Calculated properties

monoclinic sodium lead zinc chloride (NaPbZnCl₅) (C2/c) by r2SCAN+rVV10 -> nearest neighbours (Zn–Cl) 2.25 Å, nearest neighbours (Na–Cl) 2.55 Å, nearest neighbours (Pb–Cl) 2.64 Å
BaSeO4 (I41/a) by DFT (r2SCAN) -> nearest neighbours (Se–O) 1.65 Å, nearest neighbours (Ba–O) 2.77 Å
triclinic molybdenum aluminum silicide (Mo₂AlSi₃) (P1) by DFT (r2SCAN) -> nearest neighbours (Mo–Si) 2.49 Å, nearest neighbours (Si–Si) 2.53 Å, nearest neighbours (Al–Si) 2.54 Å
tetragonal scandium palladium phosphide (ScPd₇P₂) (I4/mmm) by DFT (r2SCAN) -> nearest neighbours (Pd–P) 2.39 Å, nearest neighbours (Sc–Pd) 2.81 Å
orthorhombic La₃P₂Te (Immm) by r2SCAN+rVV10 -> nearest neighbours (La–P) 2.96 Å, nearest neighbours (La–Te) 3.11 Å
orthorhombic intermetallic Y₂Zn₃Sn₃ (Pmmm) by DFT (r2SCAN) -> nearest neighbours (Zn–Zn) 2.97 Å, nearest neighbours (Zn–Sn) 2.98 Å, nearest neighbours (Y–Sn) 3.11 Å, nearest neighbours (Sn–Sn) 3.14 Å
trigonal intermetallic Y₂Pt₄InAl (P3̄m1) by DFT (r2SCAN) -> nearest neighbours (Pt–Al) 2.66 Å, nearest neighbours (Pt–In) 2.70 Å, nearest neighbours (Y–Pt) 2.94 Å
orthorhombic Hg₃TlSb₂Br₃ (Pbcm) by r2SCAN+rVV10 -> nearest neighbours (Hg–Sb) 2.68 Å, nearest neighbours (Hg–Br) 2.89 Å, nearest neighbours (Tl–Br) 3.17 Å
monoclinic calcium magnesium silicide (CaMgSi) (P2₁/m) by DFT (r2SCAN) -> nearest neighbours (Mg–Si) 2.74 Å, nearest neighbours (Ca–Si) 3.05 Å
SrTeO3 (C2) by DFT (r2SCAN) -> nearest neighbours (Te–O) 1.84 Å, nearest neighbours (Sr–O) 2.43 Å
triclinic C₁₀H₉IO₂S (P1̄) by r2SCAN+rVV10 -> nearest neighbours (C–H) 1.08 Å, nearest neighbours (C–C) 1.37 Å, nearest neighbours (C–O) 1.37 Å, nearest neighbours (O–S) 1.50 Å, nearest neighbours (C–I) 2.11 Å
tetragonal intermetallic CaAu₈Al₄ (I4/mmm) by DFT (r2SCAN) -> nearest neighbours (Au–Al) 2.68 Å, nearest neighbours (Ca–Au) 2.94 Å
triclinic potassium lead platinum bromide (KPbPtBr₆) (P1) by r2SCAN+rVV10 -> nearest neighbours (Pt–Br) 2.47 Å, nearest neighbours (Pb–Br) 3.02 Å, nearest neighbours (K–Br) 3.21 Å
orthorhombic intermetallic Y₃ScZn (Cmcm) by DFT (r2SCAN) -> nearest neighbours (Y–Zn) 3.03 Å, nearest neighbours (Y–Sc) 3.33 Å
C12H24N2O2 (P21/c) by r2SCAN+rVV10 -> nearest neighbours (H–O) 1.01 Å, nearest neighbours (H–N) 1.02 Å, nearest neighbours (C–H) 1.09 Å
cubic intermetallic Ti₆Rh₇Ga₁₆ (Fm3̄m) by DFT (r2SCAN) -> nearest neighbours (Rh–Ga) 2.49 Å, nearest neighbours (Ti–Ga) 2.61 Å
tetragonal intermetallic Fe₂Rh₄ZnAl (P4/mmm) by DFT (r2SCAN) -> nearest neighbours (Fe–Rh) 2.57 Å, nearest neighbours (Rh–Al) 2.57 Å, nearest neighbours (Rh–Zn) 2.59 Å
tetragonal intermetallic LaMgIn₃ (I4̄m2) by DFT (r2SCAN) -> nearest neighbours (In–In) 2.75 Å, nearest neighbours (Mg–In) 2.90 Å, nearest neighbours (La–In) 3.54 Å
orthorhombic USeI (Pmmn) by r2SCAN+rVV10 -> nearest neighbours (U–Se) 2.93 Å, nearest neighbours (U–I) 3.14 Å
orthorhombic barium lutetium copper oxide (BaLu₂CuO₅) (Pnma) by DFT (r2SCAN) -> nearest neighbours (Cu–O) 1.97 Å, nearest neighbours (Lu–O) 2.22 Å, nearest neighbours (Ba–O) 2.61 Å
orthorhombic cobalt palladium boride (CoPdB) (Fdd2) by DFT (r2SCAN) -> nearest neighbours (Co–B) 1.99 Å, nearest neighbours (Pd–B) 2.23 Å
NASICON-type NaSn₂P₃O₁₂ (R3̄) by DFT (r2SCAN) -> nearest neighbours (P–O) 1.52 Å, nearest neighbours (Sn–O) 2.01 Å, nearest neighbours (Na–O) 2.48 Å
MgTe (Pmmn) by r2SCAN+rVV10 -> nearest neighbours (Mg–Te) 2.76 Å
hexagonal Y₄N₃S (P6₃/mmc) by DFT (r2SCAN) -> nearest neighbours (Y–N) 2.37 Å, nearest neighbours (Y–S) 2.80 Å